A Si atom (bonded to 1 H at 1.47 Å, 2 O at 1.62 to 1.76 Å and 1 Si at 2.31 Å; bonded to the added H; 0.2 Å into the Si from the interface) at interstitial H (charge +1; 0.5 Å into the amorphous SiO2 from the interface) in a stack of atomistic model 3 of SiO$_2$ on the (001) surface of silicon was studied in HSE06 ΔSCF (remark: atoms' shifts narrowly missed their lab check; one small model of the interface; includes a wider rearrangement of the stack; the frozen core made Si's shifts 12% too large in test molecules), where its core-level Si 2p binding-energy shift (relative to the same atom without the defect) equals 0.65 eV.